{"formula": "non-crystalline Ga-Zn oxide of metal composition Ga:Zn = 1:5", "case": "O atom (neighbours Ga at 1.89 Å (which has 5 O), Zn at 1.90 Å (4 O), Zn at 1.94 Å (4 O); 3.25 Å from the defect) at an O vacancy holding two H (charge 0; as two H on metals; the missing O was bonded to 1 Ga and 3 Zn; nearest metals Zn at 1.6 Å, Ga at 2.0 Å, Zn at 2.2 Å, Zn at 2.3 Å and Ga at 3.3 Å)", "xc": "HSE06 on r2SCAN geometries", "remark": "such values missed their lab check; a learned potential made the glass", "NQCC C_Q for ¹⁷O [MHz]": 4.22, "EFG tensor asymmetry": 0.34}